First-principles data

PBEsol predicts that titanium orthosilicate (I41md, tetragonal) has a hole conductivity effective mass (directional harmonic mean) of 1.624 m₀.
PBE gives Cs2TaNbO6 (Pmm2, orthorhombic) (-3.6% equibiaxial strain in (001), other strain components zero) (remark: doubtful) a hole conductivity effective mass (directional harmonic mean) of 1.547 m₀.
WC predicts that ScInN2 (R-3m) has a hole conductivity effective mass (directional harmonic mean) of 0.414 m₀.
LDA gives SnSi13 (R3, rhombohedral) a hole conductivity effective mass (directional harmonic mean) of 0.220 m₀.
PBEsol gives ScYGaN3 (Cm, monoclinic) a hole conductivity effective mass (directional harmonic mean) of 0.475 m₀.
PBE gives GeSi2O6 (C2, monoclinic) (constrained to the ZrSi2O6 lattice) (remark: doubtful) a hole conductivity effective mass (directional harmonic mean) of 4.082 m₀.
PBEsol predicts that In3ScO6 (R32, rhombohedral) (remark: doubtful) has a hole conductivity effective mass (directional harmonic mean) of 1.859 m₀.
PBEsol gives Sc2In2AlN5 (Imm2, orthorhombic) (remark: doubtful) a hole conductivity effective mass (directional harmonic mean) of 0.559 m₀.
rev-vdW-DF2 gives Hf2SnGeO8 (Cmmm, orthorhombic) ((010) in-plane biaxial strain of -1.5%) a hole conductivity effective mass (directional harmonic mean) of 1.770 m₀.
PBEsol predicts that GeHf3O8 (P312, trigonal) (remark: doubtful) has a hole conductivity effective mass (directional harmonic mean) of 2.968 m₀.
PBEsol predicts that Ga5PAs4 (R3m, rhombohedral) has a hole conductivity effective mass (directional harmonic mean) of 0.097 m₀.
PBEsol predicts that KNaCl2 (P-3m1, trigonal) ((0001) in-plane biaxial strain of +1.5%) has a hole conductivity effective mass (directional harmonic mean) of 1.535 m₀.
GFN1-xTB (tight binding) gives GeSi3 (P3m1, trigonal) ((0001) in-plane biaxial strain of +1.5%) a hole conductivity effective mass (directional harmonic mean) of 0.311 m₀, an E_strain of 5.322 meV atom⁻¹ and a half-trace of the in-plane stress tensor (compression negative) of 2.454 GPa.
PBE predicts that alpha-quartz germanium dioxide ((10-10) in-plane biaxial strain of +1%) (remark: doubtful) has a hole conductivity effective mass (directional harmonic mean) of 5.069 m₀.
r²SCAN+D3(BJ)-ATM gives Mg2GaVP4 (I-4) (remark: doubtful: the gap is so narrow that the bands may be inverted) a hole conductivity effective mass (directional harmonic mean) of 0.488 m₀.
PBEsol predicts that Ti3GeO8 (Cm) (+3% biaxial strain in the (100) plane, other dimensions held) (remark: doubtful) has a hole conductivity effective mass (directional harmonic mean) of 1.955 m₀ and an E_strain of 26.55 meV atom⁻¹.
PBEsol predicts that an ultrathin sheet of CdMnCl4 (ΔL/L0 = +2% along the in-plane direction orthogonal to a shortest lattice vector, other dimensions clamped) (remark: doubtful) has a hole conductivity effective mass (directional harmonic mean) of 1.383 m₀.
LAK gives MgHf2O5 (Cmcm, orthorhombic) (constrained to the MgTi2O5 lattice) (remark: doubtful) a hole conductivity effective mass (directional harmonic mean) of 1.375 m₀.
PBE+U gives Mg7ZnSe8 (Cmmm) (remark: doubtful) a hole conductivity effective mass (directional harmonic mean) of 0.642 m₀.
PBE predicts that Li5NbO5 (C2/m, monoclinic) (remark: doubtful) has a hole conductivity effective mass (directional harmonic mean) of 1.830 m₀.
In the lab, Se (P3121) shows a hole mass of 1.4 m_e (trigonal, density-of-states). SCAN predicts that Se (P3121) has a hole conductivity effective mass (directional harmonic mean) of 0.258 m₀.
PBEsol gives Cs2PdI6 (I4/mmm) (+0.5% biaxial strain in the (001) plane) (remark: doubtful: the gap is so narrow that the bands may be inverted) a hole conductivity effective mass (directional harmonic mean) of 0.993 m₀.
r2SCAN gives Cu2AlGaO4 (P-3m1, trigonal) (remark: doubtful) a hole conductivity effective mass (directional harmonic mean) of 4.037 m₀.
PBE predicts that Ba3Ti2SnO9 (Cmmm) (remark: doubtful) has a hole conductivity effective mass (directional harmonic mean) of 1.245 m₀.
rev-vdW-DF2 gives WMoSe4 (P-3m1) (at 1.5 GPa) a hole conductivity effective mass (directional harmonic mean) of 0.942 m₀.
LDA gives AlBN2 (P-4m2, tetragonal) (remark: doubtful) a hole conductivity effective mass (directional harmonic mean) of 0.734 m₀.
mBJ predicts that Pb2GeSiO8 (C2/m, monoclinic) has a hole conductivity effective mass (directional harmonic mean) of 3.418 m₀.
RPBE gives CaAl2TiO6 (I-42m, tetragonal) a hole conductivity effective mass (directional harmonic mean) of 1.084 m₀.
PBEsol predicts that Pb3F5I (Cmc21, orthorhombic) (applied [010]–[100] shear of +3.6%) has a hole conductivity effective mass (directional harmonic mean) of 1.370 m₀, an E_strain of 0.295 meV atom⁻¹ and a shearing stress (τ) of 0.177 GPa.
PBE+D3(BJ) gives A-lanthanum oxide (remark: doubtful) a hole conductivity effective mass (directional harmonic mean) of 2.016 m₀.
r2SCAN predicts that In3Al5N8 (P3m1) has a hole conductivity effective mass (directional harmonic mean) of 0.714 m₀.
PBE+D3(BJ) gives Mo4Se5Te3 (P3m1, trigonal) a hole conductivity effective mass (directional harmonic mean) of 1.089 m₀.